PtN2S2 (#12), conduction electrons by HSE06+SOC => Seebeck coefficient at 300 K (doping 1e+18 per cm³) -723 μV/K, Seebeck coefficient at 300 K (doping 1e+19 per cm³) -524 μV/K, Seebeck coefficient at 300 K (doping 1e+20 per cm³) -328 μV/K, Seebeck coefficient at 300 K (doping 1e+21 per cm³) -142 μV/K
Sr6YSc(BO3)6 (R-3), holes by HSE06+SOC (remark: The holes are so heavy that they may hop rather than move in bands, which the calculation assumes) => Seebeck coefficient at 300 K (doping 1e+18 per cm³) 778 μV/K, Seebeck coefficient at 300 K (doping 1e+19 per cm³) 579 μV/K, Seebeck coefficient at 300 K (doping 1e+20 per cm³) 380 μV/K, Seebeck coefficient at 300 K (doping 1e+21 per cm³) 178 μV/K
In2SnO5 (Cmcm), electrons by HSE06+SOC => Seebeck coefficient at 300 K (doping 1e+18 per cm³) -314 μV/K, Seebeck coefficient at 300 K (doping 1e+19 per cm³) -136 μV/K, Seebeck coefficient at 300 K (doping 1e+20 per cm³) -35 μV/K
Hf7ZrO16 (#1), conduction electrons by r2SCAN+SOC => Seebeck coefficient at 300 K (doping 1e+18 per cm³) -663 μV/K, Seebeck coefficient at 300 K (doping 1e+19 per cm³) -465 μV/K, Seebeck coefficient at 300 K (doping 1e+20 per cm³) -274 μV/K, Seebeck coefficient at 300 K (doping 1e+21 per cm³) -107 μV/K
BaAu2SnS4 (#23), free holes by r2SCAN+SOC (remark: The undoped crystal's own electrons and holes change the coefficient by 10 μV/K or more up to 10¹⁸ per cm³ at 900 K, and the second set's often at heavier doping and lower temperature too. Those values hang on the gap, and on giving electrons and holes the same relaxation time. r2SCAN usually makes a gap too narrow. HSE06 gives these bands a gap of 1.46 eV) => Seebeck coefficient at 300 K (doping 1e+18 per cm³) 448 μV/K, Seebeck coefficient at 300 K (doping 1e+19 per cm³) 254 μV/K, Seebeck coefficient at 300 K (doping 1e+20 per cm³) 90 μV/K, Seebeck coefficient at 300 K (doping 1e+21 per cm³) 19 μV/K
B1 HoN, conduction electrons by r2SCAN+SOC (remark: The undoped crystal's own electrons and holes change the coefficient by 10 μV/K or more up to 10¹⁸ per cm³ at 600 K and up to 10¹⁹ at 900 K, and the second set's often at heavier doping and lower temperature too. Those values hang on the gap, and on giving electrons and holes the same relaxation time. r2SCAN usually makes a gap too narrow. In the DFT code and without spin-orbit coupling, HSE06 gives these bands a gap of 0.89 eV) => Seebeck coefficient at 300 K (doping 1e+18 per cm³) -416 μV/K, Seebeck coefficient at 300 K (doping 1e+19 per cm³) -225 μV/K, Seebeck coefficient at 300 K (doping 1e+20 per cm³) -77 μV/K
Sn3TeSeS (#11), conduction electrons by r2SCAN+SOC (remark: The undoped crystal's own electrons and holes change the coefficient by 10 μV/K or more up to 10¹⁸ per cm³ at 600 K and up to 10¹⁹ at 900 K, and the second set's often at heavier doping and lower temperature too. Those values hang on the gap, and on giving electrons and holes the same relaxation time. r2SCAN usually makes a gap too narrow. HSE06 gives these bands a gap of 0.54 eV) => Seebeck coefficient at 300 K (doping 1e+18 per cm³) -337 μV/K, Seebeck coefficient at 300 K (doping 1e+19 per cm³) -156 μV/K, Seebeck coefficient at 300 K (doping 1e+20 per cm³) -46 μV/K
MgAs4 (#92), free holes by r2SCAN+SOC (remark: The undoped crystal's own electrons and holes change the coefficient by 10 μV/K or more up to 10¹⁸ per cm³ at 900 K, and the second set's often at heavier doping and lower temperature too. Those values hang on the gap, and on giving electrons and holes the same relaxation time. r2SCAN usually makes a gap too narrow. HSE06 gives these bands a gap of 1.45 eV) => Seebeck coefficient at 300 K (doping 1e+18 per cm³) 576 μV/K, Seebeck coefficient at 300 K (doping 1e+19 per cm³) 382 μV/K, Seebeck coefficient at 300 K (doping 1e+20 per cm³) 218 μV/K, Seebeck coefficient at 300 K (doping 1e+21 per cm³) 79 μV/K
Li2O2 (#12), conduction electrons by HSE06+SOC => Seebeck coefficient at 300 K (doping 1e+18 per cm³) -575 μV/K, Seebeck coefficient at 300 K (doping 1e+19 per cm³) -378 μV/K, Seebeck coefficient at 300 K (doping 1e+20 per cm³) -188 μV/K, Seebeck coefficient at 300 K (doping 1e+21 per cm³) -50 μV/K
ScB2C2 (#55), free holes by r2SCAN+SOC (remark: The undoped crystal's own electrons and holes change the coefficient by 10 μV/K or more up to 10²¹ per cm³ at 300 K, up to 10²¹ at 600 K and up to 10²¹ at 900 K, and the second set's often at heavier doping and lower temperature too. Those values, of which some even have their sign reversed, hang on the overlap, and on giving electrons and holes the same relaxation time. r2SCAN can close a real gap) => Seebeck coefficient at 300 K (doping 1e+18 per cm³) -3 μV/K, Seebeck coefficient at 300 K (doping 1e+19 per cm³) -3 μV/K, Seebeck coefficient at 300 K (doping 1e+20 per cm³) -3 μV/K, Seebeck coefficient at 300 K (doping 1e+21 per cm³) -3 μV/K
kesterite Cu2ZnSnSe4, conduction electrons by HSE06+SOC => Seebeck coefficient at 300 K (doping 1e+18 per cm³) -206 μV/K, Seebeck coefficient at 300 K (doping 1e+19 per cm³) -71 μV/K, Seebeck coefficient at 300 K (doping 1e+20 per cm³) -51 μV/K
CaZn3O4 (#38), free holes by HSE06+SOC => Seebeck coefficient at 300 K (doping 1e+18 per cm³) 663 μV/K, Seebeck coefficient at 300 K (doping 1e+19 per cm³) 466 μV/K, Seebeck coefficient at 300 K (doping 1e+20 per cm³) 274 μV/K, Seebeck coefficient at 300 K (doping 1e+21 per cm³) 118 μV/K
monoclinic SmNbO4, conduction electrons by HSE06 hybrid DFT => Seebeck coefficient at 300 K (doping 1e+18 per cm³) -603 μV/K, Seebeck coefficient at 300 K (doping 1e+19 per cm³) -408 μV/K, Seebeck coefficient at 300 K (doping 1e+20 per cm³) -231 μV/K, Seebeck coefficient at 300 K (doping 1e+21 per cm³) -94 μV/K
HgCdTe2 (#31), conduction electrons by r2SCAN+SOC (remark: The undoped crystal's own electrons and holes change the coefficient by 10 μV/K or more up to 10¹⁸ per cm³ at 600 K and up to 10¹⁸ at 900 K, and the second set's often at heavier doping and lower temperature too. Those values hang on the gap, and on giving electrons and holes the same relaxation time. r2SCAN usually makes a gap too narrow. HSE06 gives these bands a gap of 0.45 eV) => Seebeck coefficient at 300 K (doping 1e+18 per cm³) -91 μV/K, Seebeck coefficient at 300 K (doping 1e+19 per cm³) -39 μV/K
Y2GeO5 (#15), free holes by HSE06+SOC => Seebeck coefficient at 300 K (doping 1e+18 per cm³) 708 μV/K, Seebeck coefficient at 300 K (doping 1e+19 per cm³) 510 μV/K, Seebeck coefficient at 300 K (doping 1e+20 per cm³) 311 μV/K, Seebeck coefficient at 300 K (doping 1e+21 per cm³) 109 μV/K
AuAlS2 (#194), conduction electrons by r2SCAN+SOC => Seebeck coefficient at 300 K (doping 1e+18 per cm³) -438 μV/K, Seebeck coefficient at 300 K (doping 1e+19 per cm³) -245 μV/K, Seebeck coefficient at 300 K (doping 1e+20 per cm³) -87 μV/K, Seebeck coefficient at 300 K (doping 1e+21 per cm³) -20 μV/K
BaYCuS3 (#63), conduction electrons by r2SCAN+SOC => Seebeck coefficient at 300 K (doping 1e+18 per cm³) -441 μV/K, Seebeck coefficient at 300 K (doping 1e+19 per cm³) -247 μV/K, Seebeck coefficient at 300 K (doping 1e+20 per cm³) -89 μV/K
KMgBi (P4/nmm), holes by r2SCAN+SOC (remark: The undoped crystal's own electrons and holes change the coefficient by 10 μV/K or more up to 10¹⁸ per cm³ at 600 K and up to 10¹⁹ at 900 K, and the second set's often at heavier doping and lower temperature too. Those values, of which some even have their sign reversed, hang on the gap, and on giving electrons and holes the same relaxation time. r2SCAN usually makes a gap too narrow. HSE06 gives these bands a gap of 0.46 eV) => Seebeck coefficient at 300 K (doping 1e+18 per cm³) 450 μV/K, Seebeck coefficient at 300 K (doping 1e+19 per cm³) 252 μV/K, Seebeck coefficient at 300 K (doping 1e+20 per cm³) 71 μV/K, Seebeck coefficient at 300 K (doping 1e+21 per cm³) 32 μV/K
ThCN (#12), conduction electrons by r2SCAN+SOC => Seebeck coefficient at 300 K (doping 1e+18 per cm³) -674 μV/K, Seebeck coefficient at 300 K (doping 1e+19 per cm³) -475 μV/K, Seebeck coefficient at 300 K (doping 1e+20 per cm³) -277 μV/K, Seebeck coefficient at 300 K (doping 1e+21 per cm³) -82 μV/K
LuHCl (R-3m), electrons by r2SCAN+SOC (remark: The undoped crystal's own electrons and holes change the coefficient by 10 μV/K or more up to 10²¹ per cm³ at 300 K, up to 10²¹ at 600 K and up to 10²¹ at 900 K, and the second set's often at heavier doping and lower temperature too. Those values hang on the overlap, and on giving electrons and holes the same relaxation time. r2SCAN can close a real gap. HSE06 gives these bands no gap) => Seebeck coefficient at 300 K (doping 1e+18 per cm³) -23 μV/K, Seebeck coefficient at 300 K (doping 1e+19 per cm³) -23 μV/K, Seebeck coefficient at 300 K (doping 1e+20 per cm³) -24 μV/K, Seebeck coefficient at 300 K (doping 1e+21 per cm³) -21 μV/K
La3SbN2 (Pmmn), electrons by HSE06+SOC => Seebeck coefficient at 300 K (doping 1e+18 per cm³) -364 μV/K, Seebeck coefficient at 300 K (doping 1e+19 per cm³) -180 μV/K, Seebeck coefficient at 300 K (doping 1e+20 per cm³) -52 μV/K
Cs2Li3I5 (#12), conduction electrons by r2SCAN+SOC => Seebeck coefficient at 300 K (doping 1e+18 per cm³) -465 μV/K, Seebeck coefficient at 300 K (doping 1e+19 per cm³) -272 μV/K, Seebeck coefficient at 300 K (doping 1e+20 per cm³) -108 μV/K, Seebeck coefficient at 300 K (doping 1e+21 per cm³) -16 μV/K
BaTi2O5 (#12), free holes by HSE06+SOC => Seebeck coefficient at 300 K (doping 1e+18 per cm³) 661 μV/K, Seebeck coefficient at 300 K (doping 1e+19 per cm³) 462 μV/K, Seebeck coefficient at 300 K (doping 1e+20 per cm³) 264 μV/K, Seebeck coefficient at 300 K (doping 1e+21 per cm³) 71 μV/K
ThAgPO (#129), conduction electrons by r2SCAN+SOC (remark: The undoped crystal's own electrons and holes change the coefficient by 10 μV/K or more up to 10¹⁸ per cm³ at 300 K, up to 10¹⁹ at 600 K and up to 10¹⁹ at 900 K, and the second set's often at heavier doping and lower temperature too. Those values hang on the gap, and on giving electrons and holes the same relaxation time. r2SCAN usually makes a gap too narrow. HSE06 gives these bands a gap of 0.30 eV) => Seebeck coefficient at 300 K (doping 1e+18 per cm³) -192 μV/K, Seebeck coefficient at 300 K (doping 1e+19 per cm³) -135 μV/K, Seebeck coefficient at 300 K (doping 1e+20 per cm³) -40 μV/K
C2H4N8O2Rb2 (#14), conduction electrons by r2SCAN+SOC (remark: The electrons are so heavy that they may hop rather than move in bands, which the calculation assumes) => Seebeck coefficient at 300 K (doping 1e+18 per cm³) -700 μV/K, Seebeck coefficient at 300 K (doping 1e+19 per cm³) -501 μV/K, Seebeck coefficient at 300 K (doping 1e+20 per cm³) -304 μV/K, Seebeck coefficient at 300 K (doping 1e+21 per cm³) -114 μV/K
GaAl2N3 (#9), conduction electrons by r2SCAN+SOC => Seebeck coefficient at 300 K (doping 1e+18 per cm³) -373 μV/K, Seebeck coefficient at 300 K (doping 1e+19 per cm³) -206 μV/K, Seebeck coefficient at 300 K (doping 1e+20 per cm³) -104 μV/K, Seebeck coefficient at 300 K (doping 1e+21 per cm³) -30 μV/K
Ba2S3 (#109), conduction electrons by HSE06+SOC => Seebeck coefficient at 300 K (doping 1e+18 per cm³) -672 μV/K, Seebeck coefficient at 300 K (doping 1e+19 per cm³) -474 μV/K, Seebeck coefficient at 300 K (doping 1e+20 per cm³) -280 μV/K, Seebeck coefficient at 300 K (doping 1e+21 per cm³) -102 μV/K
C12H12F4O8Zn (#2), conduction electrons by HSE06+SOC => Seebeck coefficient at 300 K (doping 1e+18 per cm³) -663 μV/K, Seebeck coefficient at 300 K (doping 1e+19 per cm³) -465 μV/K, Seebeck coefficient at 300 K (doping 1e+20 per cm³) -268 μV/K, Seebeck coefficient at 300 K (doping 1e+21 per cm³) -74 μV/K
WTeO6 (R-3), holes by HSE06+SOC => Seebeck coefficient at 300 K (doping 1e+18 per cm³) 735 μV/K, Seebeck coefficient at 300 K (doping 1e+19 per cm³) 537 μV/K, Seebeck coefficient at 300 K (doping 1e+20 per cm³) 338 μV/K, Seebeck coefficient at 300 K (doping 1e+21 per cm³) 145 μV/K
KAlF4 (#11), free holes by r2SCAN+SOC (remark: The holes are so heavy that they may hop rather than move in bands, which the calculation assumes) => Seebeck coefficient at 300 K (doping 1e+18 per cm³) 807 μV/K, Seebeck coefficient at 300 K (doping 1e+19 per cm³) 608 μV/K, Seebeck coefficient at 300 K (doping 1e+20 per cm³) 410 μV/K, Seebeck coefficient at 300 K (doping 1e+21 per cm³) 212 μV/K
K2Pb2O3 (#199), conduction electrons by HSE06+SOC => Seebeck coefficient at 300 K (doping 1e+18 per cm³) -418 μV/K, Seebeck coefficient at 300 K (doping 1e+19 per cm³) -223 μV/K, Seebeck coefficient at 300 K (doping 1e+20 per cm³) -78 μV/K, Seebeck coefficient at 300 K (doping 1e+21 per cm³) -25 μV/K
rock salt PbPo, free holes by r2SCAN+SOC (remark: The undoped crystal's own electrons and holes change the coefficient by 10 μV/K or more up to 10¹⁹ per cm³ at 300 K, up to 10²⁰ at 600 K and up to 10²⁰ at 900 K, and the second set's often at heavier doping and lower temperature too. Those values hang on the overlap, and on giving electrons and holes the same relaxation time. r2SCAN can close a real gap. HSE06 gives these bands no gap) => Seebeck coefficient at 300 K (doping 1e+18 per cm³) 66 μV/K, Seebeck coefficient at 300 K (doping 1e+19 per cm³) 89 μV/K, Seebeck coefficient at 300 K (doping 1e+20 per cm³) 110 μV/K, Seebeck coefficient at 300 K (doping 1e+21 per cm³) 32 μV/K